Simulation summary

[optB88-vdW] indium gallium aluminum arsenide In₂GaAl₂As₅ [I4̄m2] (remark: doubtful: the gap is so narrow that the bands may be inverted): orientationally averaged effective hole mass (harmonic average) = 0.058 m0
[r²SCAN+D4] copper indium aluminum oxide Cu₂InAlO₄ [P2/m], -1% (100) biaxial strain: orientationally averaged effective hole mass (harmonic average) = 1.166 m0
[mTASK] Y2Si2O7 [Fd-3m]: orientationally averaged effective hole mass (harmonic average) = 1.558 m0
[mBEEF] CdH12TeO9 [R3], at 3 GPa (remark: doubtful): orientationally averaged effective hole mass (harmonic average) = 4.636 m0
[TPSS] Ga2Si2O7 [C2/m]: orientationally averaged effective hole mass (harmonic average) = 1.528 m0
[DFT (r2SCAN)] Sn₄PdNiOs₂Ta₄ [I4̄], -1.5% (001) biaxial strain (remark: doubtful): orientationally averaged effective hole mass (harmonic average) = 5.867 m0
[MGGAC] magnesium mercury zinc telluride Mg₂HgZnTe₄ [Cm]: orientationally averaged effective hole mass (harmonic average) = 0.500 m0
[DFT (r2SCAN)] bismuth gallium oxide BiGaO₃ [R3̄c]: orientationally averaged effective hole mass (harmonic average) = 0.981 m0
[rev-vdW-DF2] W₃SSe₅ [Cm]: orientationally averaged effective hole mass (harmonic average) = 0.869 m0
[DFT (LDA)] AlGeP [P3m1]: orientationally averaged effective hole mass (harmonic average) = 0.161 m0, 50th-percentile optical transition energy = 4.044 eV
[MGGAC] Sc₂CF₂ [R3̄m] (remark: doubtful): orientationally averaged effective hole mass (harmonic average) = 1.081 m0
[DFT (LDA)] C₁₄H₈N₂Se₃ [Pca2₁], under 8 GPa pressure: orientationally averaged effective hole mass (harmonic average) = 1.058 m0
[AM05] monoclinic NbInO₄, +1% (001) biaxial strain (remark: doubtful): orientationally averaged effective hole mass (harmonic average) = 1.964 m0
[DFT (PBEsol)] MgIn2HfO6 [R-3], -1.5% uniaxial strain along [1-100], other dimensions held (remark: doubtful): orientationally averaged effective hole mass (harmonic average) = 1.590 m0
[DFT (PBEsol)] lead cadmium mercury selenide Pb₂CdHgSe₄ [I4̄2m]: orientationally averaged effective hole mass (harmonic average) = 0.700 m0
[hybrid DFT (HSE06)] delafossite CuGaO2 [R-3m], -0.75% uniaxial strain along [11-20] (remark: doubtful): orientationally averaged effective hole mass (harmonic average) = 2.208 m0
[DFT (PBEsol)] Lu2Bi4O9 [C2/m] (remark: doubtful): orientationally averaged effective hole mass (harmonic average) = 2.895 m0
[DFT (LDA)] Zn₈S₆TeSe [Pm]: orientationally averaged effective hole mass (harmonic average) = 0.365 m0
[rev-vdW-DF2] Ge3Cl2Br4 [P-3m1], +3.6% biaxial strain in the (0001) plane, other dimensions held (remark: doubtful): orientationally averaged effective hole mass (harmonic average) = 1.486 m0
[r²SCAN+rVV10] CdPb₃S₂Se₂ [R3m]: orientationally averaged effective hole mass (harmonic average) = 0.308 m0
[TASK] C₁₀H₄F₃NO₂S [P2₁/c], under 2 GPa pressure (remark: doubtful): orientationally averaged effective hole mass (harmonic average) = 4.954 m0
[DFT (PBEsol)] indium telluride In₇Te₁₀ [R32]: orientationally averaged effective hole mass (harmonic average) = 1.852 m0
[AM05] cesium rubidium barium phosphide CsRbBa₂P₂ [P4̄m2]: orientationally averaged effective hole mass (harmonic average) = 0.991 m0, Hill-averaged shear modulus G_H = 6.89 GPa, Young's modulus (Voigt–Reuss–Hill average) = 18.72 GPa, stiffness matrix element C11 = 31.78 GPa, stiffness matrix element C12 = 22.84 GPa
[r²SCAN+D3(BJ)] CdGeO3 [R-3c]: orientationally averaged effective hole mass (harmonic average) = 1.931 m0
[DFT (r2SCAN)] In2TiBr2I4 [C2/m]: orientationally averaged effective hole mass (harmonic average) = 0.632 m0
[DFT (PBEsol)] lead tin hafnium oxide Pb₃SnHf₂O₉ [P4/mmm], under 1.5 GPa pressure (remark: doubtful: two programs disagree under PBEsol): orientationally averaged effective hole mass (harmonic average) = 0.484 m0
[r²SCAN+rVV10] lead tin sulfide PbSnS₂ [Amm2]: orientationally averaged effective hole mass (harmonic average) = 0.213 m0
[HISS] C₅H₄N₂O₃S₂ [P1̄] (remark: doubtful): orientationally averaged effective hole mass (harmonic average) = 1.957 m0
[DFT (r2SCAN)] yttrium aluminum oxide YAlO₃ [Pnma], +1% (001) biaxial strain: orientationally averaged effective hole mass (harmonic average) = 1.192 m0, energy difference ΔE with respect to the unstrained lattice = 2.168 meV atom⁻¹, average in-plane stress (σ_xx + σ_yy)/2 (tensile > 0) = 3.662 GPa
[r²SCAN+D3(BJ)] AgHS [Aem2]: orientationally averaged effective hole mass (harmonic average) = 0.531 m0
[DFT (PBEsol)] BiLa₆SbO₆ [Cm]: orientationally averaged effective hole mass (harmonic average) = 0.303 m0
[optB88-vdW] strontium molybdenum oxide SrMoO₄ [I4₁/amd] (remark: doubtful): orientationally averaged effective hole mass (harmonic average) = 6.914 m0